Computed values

conversion of surface-bound cyclo[C(CH2CH3)(O)CHCHCHCH] to cyclo[C(CH2CH3)(O)CHCCHCH] by O adatoms, with OH* as co-product, on Ir(211) by rev-vdW-DF2 => d(C–H) at the transition state for the bond being cleaved 1.79 angstrom, H-O bond length in the transition state (forming bond) 1.06 angstrom, modulus of the imaginary harmonic frequency of the transition structure on a rigid slab 153 cm^-1, total net Bader charge of the adsorbed species in the TS geometry -1.19 e, ZPE correction to Ea,fwd -0.14 eV
fourth intermediate in the aqueous cleavage of the Si-N bond of Si(OSiH3)(NH2)2-NHSiH3 (a cluster model of silicon oxynitride) by water (helped by H3PO4), 3 further explicit waters, etchant at 1 mol/L, associative path; at this point: adduct by B3LYP-D4/C-PCM => interatomic distance r(Si-N) for the bond to the departing group 1.812 angstrom
m-ZrO2 (111) slab in vacuum (P21/c, 5 cation layers), 3 HCl adsorbed on each surface per 49 Å² cell by r2SCAN+rVV10 (remark: the same calculation in HSE06 missed its lab check; sensitive to the arrangement of H; the k-mesh can miss a band edge) => mean bulk-based ionization potential (IP) of the top and bottom surfaces 8.34 eV
gaseous GeH3(NiPr2), name: (diisopropylamino)germane by binary-encounter-Bethe (BEB) theory on Hartree-Fock orbitals with an ωB97M-V threshold (remark: not checked against measurements) => electron-impact ionization rate constant (Maxwellian EEDF, Te = 2 eV) 6.1e-16 m³/s, electron-impact ionization rate constant (Maxwellian EEDF, Te = 3 eV) 4.3e-15 m³/s, electron-impact ionization rate constant (Maxwellian EEDF, Te = 5 eV) 2.8e-14 m³/s, electron-impact ionization rate constant (Maxwellian EEDF, Te = 10 eV) 1.5e-13 m³/s
Al(C2H5)2(MeCp) adsorbed on Al/Sc-terminated Al3Sc(111) by detailed balance with unit sticking on rev-vdW-DF2 (remark: this method missed its lab check on binding energies) => common logarithm of the desorption rate coefficient k_des in s⁻¹ at 200 °C 1.3, common logarithm of the desorption rate coefficient k_des in s⁻¹ at 300 °C 4.4, common logarithm of the desorption rate coefficient k_des in s⁻¹ at 400 °C 6.5
clean Si(001)-(2×1) with one top-layer Sb neighbour that is not bonded to the reaction site, at the nearest like site, reaction SiH2Cl2(g) → SiHCl2* + H* (dissociative adsorption) at the two atoms of one dimer (bare Si and bare Si), slab model with a 2.36 nm² lateral cell by rev-vdW-DF2//r2SCAN+rVV10 (remark: r2SCAN+rVV10 missed its lab check on barriers) => Ea from the adsorbed state 0.27 eV, apparent activation energy (TS relative to the separated reactants) -0.14 eV, reverse barrier 2.09 eV, overall barrier height, largest energy difference between any state and a later, higher one 0.27 eV
Si0.5Ge0.5(100)-(2×1) surface, each dimer atom capped by one F, etch step (*Ge)2(*GeF)SiF + H(g) → (*Ge)2SiHF + *GeF• (H• breaking the Si-Ge dimer bond, from the Si side), four-coordinate silicon site, initial bond distances 1.59 Å to fluorine and 2.38, 2.39 and 2.46 Å to germanium, 1.22 nm² cell by HSE06-D3(BJ)//r2SCAN+rVV10 with a ωB97M-V cluster correction (remark: not checked against measurements; one random arrangement of the alloy) => reaction energy with the separated reactants as the zero of energy -1.87 eV
a-InGaZnO (In:Ga:Zn = 1:2:1), O atom (neighbours Ga at 1.86 Å (which has 5 O), Zn at 1.88 Å (4 O), In at 2.20 Å (5 O); 3.08 Å from the defect) at an O vacancy (charge 0; the missing O was bonded to 3 In; nearest metals In at 1.8 Å, In at 2.0 Å, In at 2.6 Å, Ga at 3.4 Å and Ga at 4.0 Å) by LAK ΔSCF on r2SCAN geometries (remark: not checked against measurements; a learned potential made the glass; includes a lasting rearrangement of the glass) => XPS chemical shift ΔEb of the O 1s level relative to its mean in the defect-free film -1.12 eV
monolayer PtSe2 on a polar monolayer of α-In2Se3-type Ga2Se3, 1×1 on 1×1 cells, the polar layer strained to fit, the polar layer's dipole away from PtSe2, which lies on its sixfold side by HSE06 on r2SCAN+rVV10 geometries (remark: not checked against measurements) => valence band maximum of PtSe2 relative to that of the polar layer 0.448 eV, PtSe2 VBM with respect to the vacuum level below the polar layer -4.611 eV, conduction band offset of PtSe2 relative to the polar layer 0.564 eV, PtSe2 CBM referenced to the vacuum level on the polar-layer side -2.668 eV
B/P co-doped amorphous silica (3 B and 2 P per 14 Si, Si28B6P4O75 supercell), reaction P-O + NH3 → P-NH2 + H-O of one molecule with one P-O bond, at one 1.58 Å bond picked as typical, with the attacked P bonded to 4 O, and the leaving O to 1 B and 1 P at an angle of 140° to the bond, at the transition state by r2SCAN+rVV10 (remark: the glass is a bond-switching model; other bonds change too) => Bader charge on the attacked P atom 3.72 e, QTAIM charge of the leaving O atom -1.52 e, atoms-in-molecules (AIM) net charge of the molecule's nitrogen -1.49 e, Bader charge on the transferred H atom 0.58 e
CH3C(O)CHC(CH2)O on the (111) surface of rhodium precovered with 15.9 silicon atoms per nm², slab area 1.57 × 10⁻¹⁴ cm² per cell by optB88-vdW//rev-vdW-DF2 (remark: the same calculation in rev-vdW-DF2 missed its lab check on clean surfaces) => formation energy relative to CH4(g), H2O(g) and H2(g) 4.18 eV
the gas-phase abstraction RuCl2(CO)3 + SiH3 → RuCl(CO)3 + SiH3Cl by PBE0-D3(BJ)//ωB97X-D3(BJ) (remark: the same calculation in ωB97M-V missed its lab check on transition metals' reaction enthalpies) => enthalpy of reaction at 298 K -153.0 kJ/mol
bilayer of α-In2Se3 (fourfold side down) on α-In2Se3 (fourfold side up) midway between AcBbA BcCaB and AcBbA CaAbC stacking, 4 GPa pressure applied perpendicular to the layers, first letter is the lowest site, anion sites in capitals by optB86b-vdW (remark: not checked against measurements; a layer's own planes slip at some shifts, so it may keep its form only by symmetry; sensitive to the choice of valence shells) => energy (enthalpy) relative to AcBbA BcCaB stacking 66.61 meV per unit cell, vertical separation between the closest atomic planes of neighboring layers 2.692 angstrom
aqueous SiF3-GeH3 + OH⁻ reaction (Si–Ge cleavage, SiGe cluster model), 1 M etchant, 3 more waters treated explicitly, associative channel by DLPNO-CCSD(T)/CBS//B3LYP-D4 plus ωB97M-V/SMD solvation (remark: this method missed its lab check) => Gibbs free energy change from the separated reactants to the product complex at 25 °C -164.3 kJ/mol
InGaZnO4 (amorphous, quench rate = 270 K/ps), O atom (bonded to 1 In and 2 Ga; 3.42 Å from the defect) at an O vacancy (charge 0; the missing O was bonded to 1 In and 2 Zn; nearest metals Zn at 1.4 Å, In at 1.7 Å, Zn at 1.8 Å, In at 3.2 Å and Zn at 3.5 Å) by HSE06 on r2SCAN geometries (remark: such values missed their lab check; a learned potential made the glass; the structure isn't a minimum in HSE06) => electric quadrupole coupling constant C_Q of the O-17 nucleus 4.62 MHz
gas-phase reaction NiCl2 → NiCl + Cl by RPBE//PBE0-D3(BJ) => reaction enthalpy at 298 K 360.1 kJ/mol
c-boron nitride, cobalt dopant on a boron site (Co_B), charge state -1, 3 unpaired electrons by HSE => radial distance R of the 4 nearest N atoms from Co 1.80 angstrom, spring constant along the Co–N axis for each of the 4 nearest N atoms 21.2 eV/Å²
amorphous In-Ga-Zn oxide (In:Ga:Zn = 2:1:2), In atom (bonded to 5 O; 3.50 Å from the defect) at an O vacancy holding two H (charge +2; as one H on metal and a hydroxyl; the missing O was bonded to 2 In, 1 Ga and 1 Zn; nearest metals Zn at 1.9 Å, In at 2.2 Å, Ga at 2.4 Å, In at 2.6 Å and Zn at 3.2 Å) by LAK on r2SCAN geometries (remark: such values missed their lab check, which had only other elements; a learned potential made the glass) => ¹¹⁵In NQCC (C_Q) 302 MHz
the reaction SiHI2* → SiHI* + I* on Si-terminated ZrSi2(021) (axes c < a < b) by harmonic transition-state theory on RPBE//rev-vdW-DF2 => 200 °C forward rate constant, log10(k/s⁻¹) 11.0, 300 °C forward rate constant, log10(k/s⁻¹) 11.3, 400 °C forward rate constant, log10(k/s⁻¹) 11.5, log10 kb (s⁻¹ per site, unit coverages) at 300 °C 3.9
amorphous In-Ga-Zn oxide (In:Ga:Zn = 3:2:1), O atom (bonded to 1 In, 1 Ga and 1 Zn; 1.93 Å from the defect) at interstitial H (charge -1; as a hydroxyl; nearest metals Zn at 2.3 Å, In at 2.5 Å, Ga at 2.6 Å, In at 2.8 Å and In at 3.4 Å) by LAK on r2SCAN geometries (remark: such values missed their lab check; a learned potential made the glass; it may ionize in a larger cell; metals trap two of the electrons, and in HSE06 such forms are almost never as stable as charge +1) => electric quadrupole coupling constant C_Q of the O-17 nucleus 4.31 MHz
interstitial hydrogen near the interface between amorphous SiO2 and the underlying amorphous InGaZnO4, 0.6 Å into the amorphous InGaZnO4 from interface 2, bonded to 1 O at charge +1, bonded to 1 O at charge -1, Fermi level at the VBM of amorphous InGaZnO4, against H2 molecules by HSE (remark: one site in one model; probably a metastable form; not checked against measurements) => E^f (q = 0) 2.37 eV
amorphous HfO2 with 6.7 OH per nm², reaction Ti(NMe2)4 → Ti(NMe2)3* + NMe2* (Ti(NMe2)4 = tetrakis(dimethylamido)titanium), 1.19 nm² cell by r2SCAN+rVV10 (remark: not checked against measurements; one patch of a glass that a learned potential made) => energy change of reaction from isolated reactants to adsorbed products -0.78 eV
the gas-phase dissociation SiHBrI2⁺ (rearranged) → SiHI2 + Br⁺ by ωB97M-V//ωB97X-D3(BJ) (remark: not checked against measurements) => fragmentation energy at 0 K 6.11 eV
Al3 Ni5 (Cmmm) by RPBE//rev-vdW-DF2 => formation energy -0.55 eV atom⁻¹
amorphous In-Ga oxide (In:Ga = 1:2), O atom (bonded to 2 In and 1 Ga; 3.77 Å from the defect) at an O vacancy (charge +2; the missing O was bonded to 1 In and 2 Ga; nearest metals Ga at 1.7 Å, Ga at 1.9 Å, In at 2.2 Å, In at 3.2 Å and Ga at 3.5 Å) by LAK on r2SCAN geometries (remark: such values missed their lab check; a learned potential made the glass; the sign means little, as η is near 1) => electric quadrupole coupling constant C_Q of the O-17 nucleus -3.88 MHz
gas-phase reaction [TiH4]2 → 2 TiH4 by r2SCAN-D4//PBE0-D3(BJ) (remark: not checked against measurements) => dissociation enthalpy ΔH at 298 K 192.9 kJ/mol
reaction Ti(N(CH3)2)3(Cp)* → Ti(cyclo[CCHCHCHCH])(N(CH3)2)3* + H* on Si-terminated TiSi(210) (axes b < c < a) by harmonic transition-state theory on r2SCAN+rVV10//rev-vdW-DF2 (remark: the same calculation in rev-vdW-DF2 missed its lab check on barriers; the barrier may be too low, as DFT didn't follow the whole path) => 200 °C forward rate constant, log10(k/s⁻¹) 7.0, 300 °C forward rate constant, log10(k/s⁻¹) 8.0, 400 °C forward rate constant, log10(k/s⁻¹) 8.6, log10 kb (s⁻¹ per site, unit coverages) at 300 °C -1.2, log10 of the reaction probability per incident gas molecule at 300 °C -0.8
O vacancy near the amorphous Al2O3/amorphous InGa3Zn2O8 interface, 6.7 Å into the amorphous InGa3Zn2O8 from interface 2, total charge +1, reaction: H in the O vacancy → the vacancy + H on a nearby anion by HISS (remark: one path at one site in one model; more than one step, with one saddle converged; the products have a lower arrangement; not checked against measurements) => reverse barrier 1.85 eV
α-AlF3(01-12) at the hexacoordinated surface site, reaction Al(dmae)* + F* + Hdmae(g) → Al(dmae)2* + HF(g) (dmae = 2-dimethylaminoethoxide) at a top Al atom (originally bonded to 6 F), periodic surface cell, 1.92 nm² in area by RPBE//r2SCAN+rVV10 (remark: not checked against measurements; crowded by its periodic images) => ΔE_rxn for the ligand-uptake step 1.33 eV
amorphous Al2O3 with 7.2×10¹⁴ OH/cm², MoCl5 adsorbed on a full inhibitor layer of methanethiol (bound by MeSH + OH* → CH3S* + H2O; 4.5 per nm²), 1.11 nm² supercell, gas pressure 10 Pa by transition-state theory on rev-vdW-DF2//r2SCAN+rVV10 (remark: not checked against measurements; one patch of a glass that a learned potential made; the slab has a lower form; with estimated vibrations) => log10 θ_mol,eq (fractional, non-reactive) at 400 °C -5.5
N on O's site in a stack of amorphous HfO2 between Ti3AlC(001) electrodes, 1.6 Å from the electrode's outer plane at interface 1, at a site bonded to 1 Al + 2 Hf, 7.2×10¹³ per cm² by LAK (remark: one site in one model; not checked against measurements) => ΔEf at the gate-electrode Fermi level, N2 and O2 molecules as references 2.98 eV
4H-SiC(0001) with 1 ML of OH atop the surface Si atoms, band of the Si-O stretch of OH bonded to Si (mixed with the motion of the slab's own bonds; the higher in wavenumber of 2 such; one mode per cell), computational cell 1.0 nm² in area by rev-vdW-DF2 (remark: an idealized termination) => d_avg of the bonds involved in the stretching mode 1.670 angstrom